First-principles data

non-crystalline InGaZnO4 formed by cooling at 3 kelvin per picosecond, defect-free quenched configuration #2 / HSE06 ΔSCF on r2SCAN geometries (remark: such values missed their lab check; a learned potential made the glass) / shift in mean XPS binding energy difference (O 1s − In 3d), referenced to crystalline In2O3: 0.14 eV / change in the mean core-level separation Eb(O 1s) − Eb(Ga 2p) compared with the β-Ga2O3 crystal: -0.28 eV / shift in mean XPS binding energy difference (O 1s − Zn 2p), referenced to crystalline ZnO: -0.39 eV